First-principles data

CsIn7S9 in Pmmn, No. 59 / HSE06 hybrid DFT / computed Eg (direct) 2.55 eV / computed electronic band gap Eg with SOC included 2.48 eV
HfTi2 in P6/mmm, No. 191 / r2SCAN meta-GGA / total magnetic moment per atom 0.00 μ_B/atom
CeK2MgS4 in P2/m, No. 10 / r²SCAN+rVV10 shifted to the HSE06 gap / computed E_onset − Eg 0.36 eV / direct optical absorption onset E_onset at 10 μm⁻¹ 2.82 eV / direct-transition absorption coefficient α(589 nm) 0.00 per μm / ideal solar cell efficiency for a 0.5 μm thick absorber with direct absorption only 8.6 %
BiCl6Ir in C2, No. 5 / r²SCAN+rVV10 / valence band DOS mass 5.3 m_0 / valence-band effective DOS at 300 K 3e+20 cm^-3 / splitting of the top two valence bands 0.35 eV
CuPt2Zn8 in Immm, No. 71 / r2SCAN meta-GGA / formation energy from the elements -0.30 eV/atom
GeNZr2 in P6_3/mmc, No. 194 / r2SCAN meta-GGA / ε″ (interband, 3 eV) 15 / ε″ (interband, 5 eV) 5.7
Cl5K2ORe in Pnma, No. 62 / r²SCAN+rVV10 shifted to the HSE06 gap / zero-frequency electronic refractive index 1.85 / electronic part of the relative permittivity (εel) 3.40 / refractive index at 589 nm 1.92 / birefringence in the long-wavelength limit 0.017 / birefringence Δn at 589 nm 0.013 / direct optical absorption onset E_onset at 1 μm⁻¹ 2.30 eV
ClO8Se2Tb3 in Pnma, No. 62 / r2SCAN meta-GGA / average net Bader charge per Tb atom 2.23 e / average net Bader charge per Se atom 2.07 e / average net Bader charge per Cl atom -0.78 e / average net Bader charge per O atom -1.26 e
C3Hf2Sc4Sn3 in C2/c, No. 15 / r2SCAN meta-GGA / number of 3d electrons per scandium atom in filled states 1.8 / Sc 3d-band center vs. EF (occupied states) -2.24 eV / number of 5d electrons per hafnium atom in filled states 2.9 / number of 5s electrons per tin atom in filled states 1.5 / Sn 5s-band center vs. EF (occupied states) -7.25 eV / number of 5p electrons per tin atom in filled states 2.9
TaNb4B6 in Cmmm / r2SCAN meta-GGA / DOS(EF) 0.26 per eV per atom
EuMo6S8 in R-3 / HSE06 hybrid DFT / computed energy band gap 0.00 eV
Cu2Ge4Y3 in C2/m, No. 12 / r2SCAN meta-GGA / formation energy from the elements -0.77 eV/atom